Computed values

When the reaction O-H* + InMe3 → O-InMe2* + CH4 (first ligand exchange) on α-quartz SiO₂(0001) (9.7 geminal silanols nm⁻²) (lateral cell area of 1.44 nm²) is calculated with r2SCAN+rVV10, the H-C distance at the transition state (a bond that the reaction forms) is 1.57 Å, the In-O distance at the transition state (a bond that the reaction forms) is 2.54 Å, the O-H distance at the transition state (a bond that the reaction breaks) is 1.10 Å, the In-C distance at the transition state (a bond that the reaction breaks) is 2.37 Å and the lower bound on the transition state's imaginary frequency is 386 cm-1.